| Crystal | Symmetry | Case | Functional | Remark | Average electron effective mass [m₀] |
|---|---|---|---|---|---|
| Mg3TeSe2 | Immm | - | WC | - | 0.25 |
| Ca4AsSe2Cl | I4/mmm, no. 139 | - | TPSS | doubtful | 0.41 |
| C2H6Hg | P2_1/c, no. 14 | at 1 GPa | rVV10 | - | 0.78 |
| Al5B2P2As5 | R3m, no. 160 | +3% biaxial strain in the (0001) plane, other dimensions held | SCAN | - | 0.27 |